We ran HSE06 on C2Hf4N3Nb (Cm, monoclinic) and found that its density of states within about 0.2 eV of the Fermi level is 0.231 states/eV per atom.

When Bi2O2Se3Sr2 (C2/m, monoclinic) is calculated with HSE06, the theoretical band gap is 1.7 eV.

When Ti4Nb2CN5 (C2/m) is calculated with PET-OMAD-S (machine-learned potential), the energy of formation is -1.6 eV per atom.

We ran HSE06 on RuV2(10-11) surface (P-3m1, trigonal) (10.7 Å thin film) and found that its density of states within about 0.2 eV of the Fermi level is 0.607 states/eV per atom.

We ran optB88-vdW on CuMg4Pd5(1 0 1) surface (P4/mmm, tetragonal) (12.3 Å thin film) and found that its work function is 3.8 eV.

When a neutral C interstitial defect (C_i) in As2GaSe3Y6 (C2/m, monoclinic) (36-atom supercell) is calculated with r2SCAN, the largest shift of a host atom is 0.277 Å.

We ran HSE06 on the neutral In vacancy (V_In) (site 2 of 3) in Ag6BaIn6 (C2/m, monoclinic) (26-atom supercell) and found that its density of states within about 0.4 eV of the Fermi level is 0.325 states/eV per atom.

When IrPt8(0 0 1) surface (I4/mmm, tetragonal) (5.8 Å thin film) is calculated with r2SCAN, the mean distance to the nearest neighbour is 2.713 Å, the distance between the film's outermost nuclei is 3.808 Å and the shortest distance between two atoms is 2.676 Å.